Computed values

## HF adsorbed on Al-terminated Al3Ta(110) precovered with 17.2 F per nm², slab cell with a surface area of 1.4 nm²
rev-vdW-DF2 results
remark: the surface itself rearranges; the layer rearranges into a lower form than its reference; the layer has a lower arrangement that the search missed; may include a further rebuilding of the surface; the layer is metastable
d(F_ads–Al_surf), shortest: 1.98 Å
intramolecular F–H bond length of the adsorbed species: 1.02 Å

## octafluorocyclobutane adsorbed on amorphous Al2O3 with 7.2 F per nm², adsorbed as the whole molecule, 0.90 per square nanometre
r2SCAN+rVV10 results
remark: one small patch, and a learned potential made the glass; the surface is metastable, as it has a lower form
length of the shortest adsorbate-to-surface F-Al bond: 2.21 Å
largest change in carbon-fluorine bond length on adsorption: 0.043 Å